{"compound": "tetragonal ruthenia", "space_group": "P4_2/mnm, #136", "system": "P bound to the Ru vacancy", "method": "PBEsol on rescaled r2SCAN geometries", "remark": "not checked against measurements; run without spin, though r2SCAN would give the crystal moments", "log10 of the vacancy-to-host-atom ratio at which half of the phosphorus is trapped at 100 °C": -74.1, "log10 of the vacancy-to-host-atom ratio at which half of the phosphorus is trapped at 400 °C": -41.2, "log10 of the vacancy-to-host-atom ratio at which half of the phosphorus is trapped at 800 °C": -26.0}